Simulation summary

monoclinic Y3LuB4 in No. 8; SG4; E_f -0.43 eV/atom
monoclinic PdSnSe4 in No. 12; vdW-DF2; E_f -0.25 eV/atom
cubic ZrCuPdAl in No. 216; GGA-PBEsol; E_f -0.61 eV/atom
orthorhombic Cs4Br2IClF4 in No. 38; TPSS (remark: doubtful: it includes the strain energy of another functional's geometry); E_f -1.84 eV/atom
rhombohedral BaHfP2 in No. 166; HSE; E_f -1.27 eV/atom
orthorhombic CaAlGaPo4 in No. 23; HSE; E_f -0.64 eV/atom
MgHgZn2Te4 in P-4m2; HSE; E_f -0.63 eV/atom
tetragonal MgIn2GeN4 in No. 121; PET-OMAD-S (machine-learned potential); E_f -0.33 eV/atom
trigonal LaAl2LuO6 in No. 156; r²SCAN; E_f -3.11 eV/atom
monoclinic Sr2PdPtSb2 in No. 7; GGA-PBEsol; E_f -0.92 eV/atom
monoclinic NaAg2TiF7 in No. 8; PET-MAD-S 1.6+D3(BJ) (machine-learned potential); E_f -2.65 eV/atom
monoclinic Au2Ga2Se3Te in No. 5; GGA-PBEsol; E_f -0.26 eV/atom
orthorhombic NiCu3Al2 in No. 65; HSE; E_f -0.28 eV/atom
rhombohedral Sc2Ir3Ga in No. 166; PET-OMat-S (machine-learned potential); E_f -0.81 eV/atom
rhombohedral BaCdO2 in No. 166; SCAN (remark: doubtful: it includes the strain energy of another functional's geometry); E_f -1.97 eV/atom
monoclinic MgHg2Zn3S6 in No. 8; r²SCAN; E_f -0.84 eV/atom
trigonal Hf3Zr2SSe9 in No. 156; r²SCAN+rVV10; E_f -1.59 eV/atom
monoclinic Ba2SrIn2O6 in No. 12; SevenNet-0 (machine-learned potential); E_f -2.03 eV/atom
hexagonal Ti5CN4 in No. 187; r²SCAN; E_f -1.34 eV/atom
orthorhombic YAuAg in No. 63; PET-OMat-S (machine-learned potential); E_f -0.65 eV/atom
La3Fe6Si2Ge in C2/m; PET-OMat-S (machine-learned potential); E_f -0.33 eV/atom
monoclinic K4Pt2SeS3 in No. 5; r²SCAN; E_f -1.12 eV/atom
rhombohedral YRhH6 in No. 166; GGA-PBEsol; E_f -0.46 eV/atom
rhombohedral GdAlO3 (gadolinium orthoaluminate) in No. 167; GGA-PBEsol; E_f -3.42 eV/atom; vs experimental value: GdAlO3 (perovskite, Pnma): formation enthalpy -1785 kJ/mol (298 K)